Within r²SCAN, FeIr₂ in Cm, monoclinic is found to have a log moment slope with log volume of 0.70 and a hydrostatic bulk modulus of 288 GPa.
Within r²SCAN with spin–orbit coupling, BiAsN in Cm, monoclinic is found to have a r2SCAN gap with the coupling of 0.36 eV.